{"formula": "gas-phase reaction HfCpH3 → HfCpH2 + H", "xc": "ωB97M(2)//PBE0-D3(BJ)", "remark": "not checked against measurements", "BDE at 298 K [kJ mol⁻¹]": 332.4}